Simulation summary

PBEsol run on TiTa (space group Cmmm, #65), -1.5% uniaxial strain along [100] finished: longest Ta–neighbour distance in the first coordination sphere = 2.806 Å, mean transverse strain ε_trans = 0.636 %
PBEsol run on wurtzite AlP (space group P63mc) finished: volume = 21 Å^3/atom